Simulation summary

At the r²SCAN+SOC level, the (110) Pd<sub>2</sub>Ag<sub>2</sub>Al surface (space group I4/mmm, #139) (4.1 Å film) (remark: doubtful) shows an electronic DOS in a window of about ±0.2 eV centered on the Fermi energy of 0.383 states/eV per atom.
At the MVS level, the (100) surface of RbSrCl2Br (space group P4/mbm, tetragonal) (7.6 Å thick) shows an E<sub>vac</sub> − E<sub>CBM</sub> of 1.21 eV.
According to MACE-MPA-0 (machine-learned potential), a neutral Al-site vacancy (V<sub>Al</sub>) in Zr<sub>3</sub>AlO (space group Cmcm, #63) (30-atom cell, from the pure elements) has a ΔE<sub>f</sub> of 2.55 eV.
At the DFT (r2SCAN) level, a Mo atom occupying a Zr lattice site (Mo<sub>Zr</sub>) in ZrRu<sub>3</sub>C (space group Pm-3m, #221) (1 in 8) shows an electronic DOS in a window of about ±0.4 eV centered on the Fermi energy of 0.360 states/eV per atom.
According to DFT (r2SCAN), Ba<sub>2</sub>PoMnO<sub>6</sub> (space group Fm-3m, #225) (remark: not the ground state) has a directionally averaged hole effective mass (harmonic mean) of 0.157 m_e and a largest local magnetic moment (spin contribution) of 2.736 μ_B.
According to DFT-PBEsol, a neutral La antisite on the Al site (La<sub>Al</sub>) in LaZnAl<sub>2</sub>Si (space group I4mm, #107) (25-atom cell, from the pure elements) has a ΔE<sub>f</sub> of 1.74 eV.
According to DFT-PBEsol, a neutral Sc-site vacancy (V<sub>Sc</sub>) (site 1 of 2) in Sc<sub>4</sub>SnC<sub>2</sub>Se (space group P-6m2, #187) (32-atom cell) has an electronic DOS in a window of about ±0.4 eV centered on the Fermi energy of 0.398 states/eV per atom.
According to HISS, the (10-10) Zr<sub>3</sub>RhGa<sub>5</sub> surface (space group P-62m, #189) (11.4 Å film) has an electronic DOS in a window of about ±0.2 eV centered on the Fermi energy of 0.193 states/eV per atom.